Simulation summary

When Mn on Ga's site in GaAlSb2 (P-4m2) (an ordered alloy) is calculated with r2SCAN+rVV10, the Bader charge of the Mn atom (defect charge 0) is 0.75 e and the Bader charge of the Mn atom (defect charge -1) is 0.77 e.